When a defect pair of F on the O site and Ge on the Zr site (FO–GeZr) in m-ZrO$_2$ (charge 0, spin 1/2, on the O site with 3 Zr at a mean 2.09 Å, about C1 symmetry, nucleus: O with 3 Zr at 2.12 to 2.24 Å and 1 Ge at 2.23 Å, 2.23 Å from the atom with the most spin) is calculated with DD-PBE0 on HSE06 geometries (remark: this charge is never the stable one), the ¹⁷O A$_{iso}$ is -83.1 MHz, the axial component of the ¹⁷O hyperfine tensor, (A∥ − A$_{iso}$)/2 is -15.1 MHz, the eQV_zz/h at the ¹⁷O nucleus is -1.71 MHz and the net unpaired spin inside the atomic Voronoi polyhedron is 0.103 electrons.
When an O atom (bonded to 3 In and 1 Zn; 3.31 Å from the defect) at an O vacancy holding one H (charge -1; as H on metal; the missing O was bonded to 4 In; nearest metals In at 1.7 Å, In at 2.4 Å, In at 2.5 Å, In at 2.5 Å and Zn at 2.8 Å) in amorphous In-Zn-O with In:Zn = 2:1 is calculated with HSE06 on r²SCAN geometries (remark: such values missed their lab check; a learned potential made the glass; it may ionize in a larger cell; metals trap two of the electrons, and in HSE06 such forms are almost never as stable as charge +1; includes a lasting rearrangement of the glass; the sign means little, as η is near 1), the ¹⁷O quadrupolar coupling constant C_Q is 1.65 MHz.
When the reaction Al(PMe3)* + PMe3(g) → Al(PMe3)2* at a top Al atom (originally bonded to 5 F) on α-AlF$_3$(11-20) slab (1.39 nm² surface cell) is calculated with rev-vdW-DF2//r²SCAN+rVV10 (remark: not checked against measurements; a state may be metastable), the ligand-uptake reaction energy is 0.13 eV.
When the gas-phase reaction MoCl5(AsH3) → MoCl5 + AsH3 is calculated with a collision-limit estimate on CCSD(T)//PBE0-D3(BJ) (remark: not checked against measurements; at the collision or kT/h limit), the upper limit of log10 k∞ (k∞ in s⁻¹) at 300 °C is 13.1.
We ran HSE06-D3(BJ)//r²SCAN+rVV10 on the reaction SnI* + F* + SiI4(g) → SnI2* + SiFI3(g) at a top Sn atom (originally bonded to 6 F) on SnF$_4$ (001) surface (1.65 nm² surface cell) (remark: not checked against measurements; a state may be metastable) and found that its ligand-uptake reaction energy is 0.06 eV.
When the etch step SOCl2(g) → Cl (on 1 Hf) + SOCl (on 1 Hf and 1 O), with the surface's O-Hf formed, and Hf-O parted (SOCl2 breaking its S-Cl bond) on clean surface of amorphous HfO$_2$ (1.19 nm² surface cell) is calculated with r²SCAN+rVV10 (remark: not checked against measurements; one patch of a glass that a learned potential made), the E$_{ads}$ before reaction (negative = bound) is -1.41 eV and the ΔE$_{rxn}$ (separated reactants → product) is -2.88 eV.
When Ge on the Mg site (GeMg) in ordered Mg$_{0.5}$Zn$_{0.5}$Se [P-4m2] (ordered alloy) is calculated with r²SCAN+rVV10 with HSE06 band edges, the no-phonon line energy for hole trapping by the defect in charge state 0 is 1.57 eV, the d$_{FC}$ (hole capture, initial charge state 0) is 0.40 eV, the mean energy of the phonons coupled to hole capture by a centre of charge 0 is 22 meV, the lower-bound estimate of the Huang–Rhys parameter S for hole trapping in charge state 0 is 17.9, the classical hole capture barrier from the configuration coordinate diagram (initial charge 0) is 0.87 eV and the 300 K emission peak width (FWHM) for capture of a VBM hole by the 0 charge state is 0.35 eV.
When Tc on the Ti site (TcTi) in rutile TiO$_2$ [P4$_2$/mnm] (charge 0, spin 3/2, about D2h symmetry, nucleus: Tc with 6 O at 1.99 to 2.00 Å, part of the defect and with the most spin) is calculated with HSE06 hybrid DFT (remark: not checked against measurements), the quadrupole coupling constant C$_Q$ of ⁹⁹Tc is -7.31 MHz and the EFG asymmetry parameter η is 0.78.
When random substitution of copper by chlorine in Cu [Fm-3m] (c = 12.0/100 per lattice site) is calculated with GGA-PBEsol (remark: the lattice partly rebuilt itself on relaxing; a cell changed shape, which a film might not allow), the minimum Cl–Cl nearest-neighbor distance is 2.93 Å, the minimum Cl–Cu nearest-neighbor distance is 2.21 Å and the minimum Cu–Cu nearest-neighbor distance is 2.29 Å.
When Ru diffusion via vacancies in Pd$_2$Si [P-62m] (Pd-site substitutional–vacancy pair, vacancy also on the Pd site) is calculated with r2SCAN meta-GGA (remark: not checked against measurements; activation energies built on it missed their lab check), the activation energy for migration in the [001] direction is 1.41 eV, the E$_m$ (3D), upper bound is 1.63 eV and the peak energy of the highest impurity–vacancy exchange step, measured from the most strongly bound impurity–vacancy pair is 1.41 eV.
When Tc on the Mg site (TcMg) in MgO [Fm-3m] (net magnetization 1 μB (q = 0), 0 μB (q = -1)) is calculated with HSE06 hybrid DFT, the ε(0/−) − E$_v$ is 5.22 eV and the E$_c$ − ε(0/−) is 1.32 eV.
When the reaction cyclo[C(CHCH)CHCHCHCH]* → CHCHCHCHCCHCH* on Ni/Si-terminated NiSi(010) (axes b < a < c) is calculated with optB88-vdW//rev-vdW-DF2 (remark: not checked against measurements), the ΔE$_{rxn}$ (species adsorbed separately) is -0.01 eV.